## CoAuSe4 [P2/m]
r²SCAN results
C46: -11.4 GPa

## ZrNiIrAl [No. 216], recoil-free γ-ray resonance absorption by iridium-193
r²SCAN results
isomer shift (IS) at the Ir site relative to Ir metal: 1.27 mm/s

## Sr2Au3Sn4Bi [No. 115]
r²SCAN results
V/N: 27 Å³ per atom

## GaI [No. 139]
r2SCAN+rVV10 results
E_hull: 125 meV atom⁻¹
atomization energy per atom: 2.49 eV atom⁻¹
density: 4.74 g cm⁻³
formation enthalpy with spin-orbit coupling: -0.237 eV atom⁻¹

## PdV4Se8 [No. 216]
r²SCAN results
magnetic moment at the Pd site: 0.14 μB
magnetic moment at the V site: 1.58 μB

## Rb4OIBr [Cmcm]
r2SCAN+rVV10 shifted to the HSE06 gap results
theoretical absorption edge offset above Eg: 0.61 eV
lowest photon energy with direct absorption coefficient α_dir ≥ 10 μm⁻¹: 5.59 eV
589 nm absorption coefficient due to k-conserving transitions: 0.56 per μm
ideal solar conversion efficiency of a 0.5 micron thick PV cell without phonon-assisted absorption: 12.9 %

## KBe2PH2 [No. 63]
r²SCAN results
V/N: 15 Å³ per atom

## Y2FeCuC [P4/mmm]
r²SCAN results
ε1 at 633 nm: 4.8
imaginary dielectric function ε2(633 nm): 16

## BaAg2SnTe3Se [P1]
r2SCAN+rVV10 shifted to the HSE06 gap results
RI (long-wavelength limit): 2.96
ε_inf: 8.76
refractive index at a wavelength of 589 nm: 3.44
birefringence in the long-wavelength limit: 0.294
589 nm birefringence: 0.682
lowest photon energy with direct absorption coefficient α_dir ≥ 1 μm⁻¹: 1.42 eV

## Ag3Br2Cl4 [No. 12]
r2SCAN+rVV10 results
E_hull: 95 meV atom⁻¹
atomization energy per atom: 2.39 eV atom⁻¹
density: 4.57 g cm⁻³

## Na2CrHf2S6 [C2/m]
r²SCAN results
3d orbital population per Cr atom (occupied states): 4.7
VBM-referenced center of mass of the occupied Cr 3d partial DOS: -2.34 eV
5d orbital population per Hf atom (occupied states): 2.6
3p orbital population per S atom (occupied states): 4.8
VBM-referenced center of mass of the occupied S 3p partial DOS: -3.99 eV

## MoAl4 [No. 8]
r²SCAN results
bulk modulus B: 120 GPa

## Cu3Au-type MnNi3
r²SCAN results
average QTAIM charge of Mn: 0.68 e
average QTAIM charge of Ni: -0.23 e

## Pd5AuBi [P4/mmm]
r²SCAN results
theoretical band gap Eg: 0.0 eV

## ScRh2Ir [No. 65]
r²SCAN results
C44: 154 GPa
C55: 74.0 GPa
C66: 153 GPa

## CrNbTe4 [P2/m]
r2SCAN+rVV10 results
max. atomic-sphere spin moment ms: 2.95 μB